Simulation summary

crystal & space group & case & method & result \\
\hline
LaAuSb₂ & P4/nmm & holes in the valence band & HSE06 + spin-orbit coupling & Seebeck coefficient S at room temperature and doping concentration 1e+18 cm⁻³ -12 μV K⁻¹; Seebeck coefficient S at room temperature and doping concentration 1e+19 cm⁻³ -12 μV K⁻¹; Seebeck coefficient S at room temperature and doping concentration 1e+20 cm⁻³ -14 μV K⁻¹ \\
AgAlO2 & P63/mmc & electrons & HSE06 + spin-orbit coupling & Seebeck coefficient S at room temperature and doping concentration 1e+21 cm⁻³ -24 μV K⁻¹ \\